crystal  symmetry  system  experimental value  method  result
Pt3TeSe2S3  Cm  -  -  r²SCAN+D3(BJ)  heat of formation -0.45 eV atom⁻¹
Co2CaB2N  I4/mmm, no. 139  -  -  DFT (LDA)  density of states within about 0.2 eV of the Fermi energy 0.636 states/eV per atom; spin polarisation near the Fermi level -46.40 %; largest on-site spin moment 0.333 μ_B
Nb3Ti3Ge2Si  P-62m, no. 189  (10-10) surface plane, 17.7-Å-thick slab  -  DFT-HSE06  density of states within about 0.2 eV of the Fermi energy 0.344 states/eV per atom
Ag5CuNi8  Amm2, no. 38  -  -  EAM (force field)  VRH shear modulus G 35.99 GPa; VRH-averaged elastic modulus E 97.72 GPa; highest Gamma-point phonon wavenumber of the calculated cell 250.2 1/cm; ΔE_mix vs. I4/mmm Ni4Cu3 and I4/mmm Ni4Ag3 16.35 meV/atom; Poisson's ratio (Voigt–Reuss–Hill average) 0.357; longitudinal acoustic velocity (polycrystalline average) 4.171 km s⁻¹
V2CaSr2O8  Cm, no. 8  -  -  PET-OMat-S (machine-learned potential)  volume 14.4 A^3/atom
ZnRh3Hf4  I4/mmm, no. 139  (100) surface plane, 9.2-Å-thick slab  -  SevenNet-l3i5 (machine-learned potential)  surface energy per unit area 1.10 J m-2
Ni5PdPt2  R3m, no. 160  -  -  PBEsol+DMFT  maximum long-time d-shell magnetic moment in the paramagnetic phase 0.539 μ_B; largest instantaneous d-shell magnetic moment 1.064 μ_B
ZnNi4Co6Si19  C2, no. 5  -  -  r²SCAN+rVV10  density of states within about 0.4 eV of the Fermi energy 0.260 states/eV per atom
Ti2Hf3C2N3  Imm2, no. 44  neutral Hf vacancy (site 3 of 3), 50 atoms per supercell, pure elements as reference  -  DFT-PBEsol  E_form 4.75 eV
Ti3Ir2Pt  -  (101) film, about 11 Å thick ({301} on the underlying tetragonal axes), with Ni for the outermost Ir  -  DFT-r2SCAN  density of states within about 0.2 eV of the Fermi energy 0.638 states/eV per atom
Zn4Cd2STe2Se3  Cm, no. 8  -  -  DFT-HSE06  ΔE_mix vs. Cm Cd2Zn4STe5 and Cm Cd2Zn4SSe5 4.749 meV/atom
Ge2Si3C5  P1  Bi substituting for Ge (next to 1 C), 1 in 8  -  DFT-r2SCAN  density of states within about 0.4 eV of the Fermi energy 0.140 states/eV per atom
ζ-niobium(V) oxide  -  -  Nb2O5 (amorphous): band gap 3.4 eV  r²SCAN+D3(BJ)  computed widest band gap in the vicinity of the Fermi level 3.091 eV; computed E_LUMO − E_HOMO 3.091 eV
Zr12Si4O31F  Cm  -  -  OFR2  largest on-site spin moment 0.492 μ_B
GaPt7Ca2Si3  I-4m2, no. 119  -  -  DFT-PBEsol  density of states within about 0.4 eV of the Fermi energy 0.281 states/eV per atom
SiC  P3m1  Nb substituting for Si (site 3 of 5), 1 in 35  -  vdW-DF-cx  net magnetic moment of the simulation cell (spin only) 1 μ_B; largest on-site spin moment 0.541 μ_B